[HSE06 ΔSCF on r²SCAN+rVV10 geometries] clean monoclinic HfO2(001) surface, O atom (in OH; bonded to H, and to 2 Hf of the surface) of reacted H2O (split into OH (on Hf) and H (on O)), surface coverage 0.95 nm⁻² (remark: not checked against measurements; the surface is metastable, as it has a lower form; other products may be lower): O 1s binding energy shift relative to O bonded to 2 H in gas-phase H2O = -2.57 eV
[rev-vdW-DF2] Cl adatom on Mo(321) precovered with 16.2 Si atoms per nm², lateral cell area: 1.11 nm² (remark: the surface itself rearranges): Bader charge on the adsorbate (net) = -0.73 e, adsorption-induced work function change = 0.20 eV, highest harmonic vibrational frequency of the adsorbate = 320 cm^-1
[PBEsol (partly with r²SCAN force constants) + T-matrix and Boltzmann transport] GaInZnO4 (R3m, No. 160), calcium-for-indium substitution, ordered host, defect charge -1, defect density 1E20/cm³, carrier scattering of phonons omitted, direction-averaged (remark: the same calculation in r2SCAN missed its lab check on dopants that give free carriers; the defect's scattering is probably a little low; the real, disordered material conducts heat much less well): phononic thermal conductivity kph at 200 K = 36.2 W/mK, phononic thermal conductivity kph at 400 K = 15.3 W/mK, phononic thermal conductivity kph at 600 K = 9.66 W/mK
[r²SCAN ΔSCF on r²SCAN+rVV10 geometries] a-SiO2 (4.1 OH/nm²), C atom (in a molecule with no bond to the surface; bonded to H and 2 C; one of 5 alike) of intact adsorbed SiPh(OMe)3, surface coverage 0.69 nm⁻² (remark: not checked against measurements; one small patch, and a learned potential made the glass; the surface is metastable, as it has a lower form): core-level C 1s binding-energy shift (relative to C bonded to H and 2 C in gaseous SiPh(OMe)3, 1.39 and 1.39 Å from its heavy neighbours) = -0.56 eV, initial-state part of the C 1s shift (relative to C bonded to H and 2 C in gaseous SiPh(OMe)3, 1.39 and 1.39 Å from its heavy neighbours) = 0.24 eV, final-state (screening) part of the C 1s shift (relative to C bonded to H and 2 C in gaseous SiPh(OMe)3, 1.39 and 1.39 Å from its heavy neighbours) = -0.80 eV
[DFT (r2SCAN)] Si dangling bond (backed by three O) with added H near the interface of SiO2 on Si0.75Ge0.25(110) strained to Si, 4.3 angstroms inside the SiO2 (amorphous) from interface 2 (remark: one site in one model; a lower structure may be missing; the same calculation in HSE06 missed its lab check): energy released on binding a free H atom, with the defect in charge state 0 both before and after = 4.25 eV, energy released on binding a free H atom when EF lies at the top of the Si0.75Ge0.25 valence band = 3.96 eV, E_bind(H) (isolated-atom reference, exothermic positive, EF at midgap of Si0.75Ge0.25) = 4.24 eV, H binding energy relative to the gas-phase atom (positive when bound, electron chemical potential at the Si0.75Ge0.25 CBM) = 4.25 eV
[DFT (r2SCAN)] monoclinic Ga2O3, boron-for-gallium substitution, Ga(tet) site, q = 0, off-center B: shortest B–O distance among the neighbors of B and of its initial site = 1.39 Å, stretching constant k(B–O) for the nearest O among atoms neighboring B or its starting site = 20.7 eV/Å², d(B–O) for the 2nd–3rd closest O neighboring B or its starting site = 1.42 Å, spring constant for stretching between boron and each of the 2nd through 3rd closest oxygen atoms adjacent to it or to its initial position = 16.5 eV/Å², interatomic distance between B and the 4th nearest of the oxygen atoms neighboring it or its starting position = 2.53 Å, radial force constant for the 4th shortest B–O contact (counting O atoms neighbouring B or its unrelaxed site) = -2.8 eV/Å²
[ωB97M-V//ωB97X-D3(BJ)] gaseous IrCp⁺, cation of: (cyclopentadienyl)iridium: multiplicity of the most stable spin state = 2
[transition-state theory on rev-vdW-DF2//r²SCAN+rVV10] a-Al2O3 (7.2 OH/nm²), reaction O-[C6H15Si]* + MoO2Cl2 → O-MoOCl2(O[C6H15Si])* at a full inhibitor layer of butyl(dimethylamino)dimethylsilane (bound by SiMe2(nBu)(NMe2) + H* → SiC6H15* + C2H7N; 2.7 per nm²), lateral cell area 1.11 nm², under 10 Pa of gas (remark: not checked against measurements; a higher saddle may lie on the way; an unconfirmed saddle; one patch of a glass that a learned potential made; the product can fall back, so it assumes a further step that takes 1 s; the slab has a lower form; with estimated vibrations): log10 of net reaction events per site per second at 250 °C, disregarding competing reactions = -10.8, log10 of net reaction events per site per second at 400 °C, disregarding competing reactions = -10.6, log10 of net reaction events per site per second at 550 °C, disregarding competing reactions = -11.2
[optB88-vdW//rev-vdW-DF2] reaction Rh(cod)(Cp)* + O* → Rh(cyclo[CH2CH2CHCHCH2CHCHCH])(Cp)* + OH* on Rh(111) precovered with 7.6 O per nm², 1.57 nm² cell, cod: 1,5-cyclooctadiene (remark: the same calculation in rev-vdW-DF2 missed its lab check on clean surfaces' barriers; the layer rearranges into a higher form than its reference, and a lower one may exist; the search may have missed a lower arrangement of the layer): Ea relative to separately adsorbed reactants = 0.77 eV
[r²SCAN + Boltzmann transport] single Cl adsorbate per surface cell on the Si-terminated (111) surface of fluorite CoSi2, cut leaving the top layer 0.77 Å over a (Co) layer, lateral cell area 147 Å² (remark: this method missed its lab check on pure metals): non-specularity 1 − p of electron scattering (0 if specular) = 0.496, resistivity increase due to surface scattering times film thickness, per surface, for thick films = 9.36 μΩ cm nm, cross section for diffuse scattering per defect = 26.7 Å², rise in ρd above the clean-surface value, normalised to one defect per nm² = 5.04 μΩ cm nm
[B2GP-PLYP-D3(BJ)//ωB97X-D3(BJ)] electron-attachment-induced cleavage of vapor-phase MgI(OH) into neutral Mg(OH) and the atomic iodine anion (remark: not checked against measurements): 0 K thermochemical limit for the reaction = 0.51 eV
[optB88-vdW//rev-vdW-DF2] conversion of IrF6(g) + 3 H2(g) into elemental Ir(s) + 6 HF(g) (remark: this method missed its lab check, putting depositions too far uphill): ΔE_rxn (electronic) = -5.59 eV, Gibbs reaction energy at 200 °C, all gases at 1 bar each = -6.80 eV, Gibbs reaction energy at 300 °C, all gases at 1 bar each = -7.13 eV, Gibbs reaction energy at 400 °C, all gases at 1 bar each = -7.45 eV
[DFT (r2SCAN)] the bcc Mo(110) / I4/mmm Al4Ca(100) junction, listed from the bottom up, matched at 21:3 surface cells, strained by up to 0.8%, each crystal's close-packed rows turned from the last one's by 9° (remark: an idealized interface): interplanar distance across the Mo/Al4Ca interface (Mo lower, Al4Ca upper) = 2.28 Å, interfacial Mo-Al bond length (shortest), lower Mo and upper Al4Ca = 2.53 Å, interfacial Mo-Ca bond length (shortest), lower Mo and upper Al4Ca = 3.14 Å
[transition-state theory on optB88-vdW//r²SCAN+rVV10] clean ruthenium (0001) surface, reaction RuCpEt(CO)2 → C9H9O2Ru* + H* (by C-H scission; RuCpEt(CO)2 = dicarbonyl(cyclopentadienyl)(ethyl)ruthenium) at a full inhibitor layer of butanethiol (bound by BuSH → C4H9S* + ½ H2; 5.7 per nm²), lateral cell area 1.57 nm², under 10 Pa of gas (remark: not checked against measurements; from a constrained structure, not a true saddle; the inhibitors move aside, over an unknown barrier; with estimated vibrations): activation energy of the reaction from the adsorbed state, from the local Arrhenius slope at 250 °C = 5.33 eV, log10(k/s⁻¹) from the adsorbed state at 250 °C = -40.3, log10 of the reactive sticking probability at 250 °C = -54.6
[ωB97M-V//ωB97X-D3(BJ)] gas-phase dissociative electron attachment e⁻ + AlMe2(SiMe3) → AlMe(SiMe3)⁻ + CH3 (remark: not checked against measurements): 0 K thermochemical limit for the reaction = 2.37 eV
[scalar-relativistic ωB97M-V] an isolated pair of neutral Ca and Ba atoms, lowest electronic state found, relative to the separate atoms (remark: not checked against measurements): pair interaction energy at an interatomic distance of 0.25 Å = 11265.5 eV, pair interaction energy at an interatomic distance of 0.3 Å = 7253.9 eV, pair interaction energy at an interatomic distance of 0.35 Å = 4900.0 eV, pair interaction energy at an interatomic distance of 0.4 Å = 3455.5 eV, pair interaction energy at an interatomic distance of 0.45 Å = 2523.2 eV, pair interaction energy at an interatomic distance of 0.5 Å = 1877.0 eV
[r²SCAN with HSE06 band edges] β-Si3N4, arsenic-for-silicon substitution, chemical potentials referenced to the elemental phases (remark: not checked against measurements): energy of defect formation with the Fermi level at the gap centre = 5.69 eV, ground-state defect charge for EF − EV = Eg/2 = 1 e
[HSE06 ΔSCF on r²SCAN+rVV10 geometries] silicon (100) surface (2×1) whose dimers each carry one hydrogen atom and one OH group, with all the groups on the same side of the row, C atom (bonded to 3 H and Al; one of 2 alike) of intact adsorbed AlMe2(OiPr), surface coverage 0.85 nm⁻² (remark: not checked against measurements): C 1s CLS (reference: C bonded to 3 H and Al in AlMe2(OiPr) gas) = -2.38 eV
[ωB97M-V//ωB97X-D3(BJ)] the gas-phase abstraction Ru(PhEt)(chd) + CH3 → Ru(cyclo[CH2CHCHCHCHCH])(PhEt) + CH4, PhEt: ethylbenzene, chd: 1,3-cyclohexadiene (remark: this method missed its lab check on transition metals' reaction enthalpies): ΔH_rxn at 298 K = -84.0 kJ mol⁻¹, molar Gibbs energy change on reaction at 100 °C and a pressure of 1 bar = -85.2 kJ mol⁻¹, molar Gibbs energy change on reaction at 200 °C and a pressure of 1 bar = -85.4 kJ mol⁻¹, molar Gibbs energy change on reaction at 300 °C and a pressure of 1 bar = -85.4 kJ mol⁻¹, molar Gibbs energy change on reaction at 400 °C and a pressure of 1 bar = -85.4 kJ mol⁻¹
[PBEsol ΔSCF on r²SCAN+rVV10 geometries] pristine C54 TiSi2(001), O atom (bonded to C, and to Ti of the surface) of intact adsorbed hexafluoroacetylacetone (enol), surface coverage 0.64 nm⁻² (remark: not checked against measurements; the thin slab distorts; the surface is metastable, as it has a lower form): core-level O 1s binding-energy shift (relative to O bonded to C in gaseous Hhfac, after adding the adsorbate-free surface's work function) = -3.29 eV
[r²SCAN on r²SCAN+rVV10 geometries] a-Si2N2O, one Ne atom, guest in the most stable position of one cell, its centre 2.74 Å from the nearest atom of the empty glass, nearest guest–host pair Ne–O at 2.76 Å (remark: not checked against measurements; a learned potential made the glass): solution energy E_sol (gas-phase reference, negative = bound) = -0.01 eV
[DFT (r2SCAN)] Si-doped InP (F-43m, 6.25% of P sites substituted, 1.2×10²¹ cm⁻³), regular array of uncharged dopant atoms, r2SCAN+rVV10-optimized cell of the undoped host, spin-orbit effects omitted (remark: the same calculation in HSE06 missed its lab check; the mass is rough, as the band is strongly mixed): optical m* for p-type carriers = 0.523 mₑ, bare plasma frequency ωp = 1.80 eV
[DFT (PBEsol)] polar orthorhombic (Pca21) ZrO2 with Gd on 6.25% of the cation sites and compensating vacancies on 1.56% of the O sites, (111) film at -1% biaxial strain, one quasi-random Zr30Gd2O63 cell, uniform polarization reversal through the tetragonal structure (remark: not checked against measurements): polarization switching barrier = 30.8 meV per formula unit, relative energy of the reversed state (initial state = 0, dopants not redistributed) = 17.1 meV per formula unit, Ps along c (ΔP/2) = 50.0 μC/cm²
[DFT (r2SCAN)] Al3Sc (Pm-3m), S trapped at a vacancy of Al, S next to 8 Al and 4 Sc: d_min(S-Al) = 2.61 Å, d_min(S-Sc) = 2.84 Å, distance from S to the nearest ideal Al lattice site (vacant) = 0.56 Å